First-principles data

1. film of Fm-3m YB12(100) on Pnma YScO3(100): r²SCAN+rVV10 (remark: this method failed a lab check: work of separation) work of separation 2.03 J m⁻²
2. stack of two VCl3 monolayers: r²SCAN+rVV10 (remark: this method failed a lab check: normal stiffness) out-of-plane interlayer force constant per unit area 51.3 GPa/nm
3. P3121 BaZnO2(10-10)/R-3m Al4C3(0001): r²SCAN+rVV10 with HSE06 band edges valence band offset of the film with respect to the substrate -1.62 eV, conduction band offset of the film with respect to the substrate 0.217 eV
4. Pnma TcP3(100)/R-3m CuGaO2(11-20): r²SCAN+rVV10 with HSE06 band edges valence band offset of the film with respect to the substrate 0.277 eV, conduction band offset of the film with respect to the substrate -1.21 eV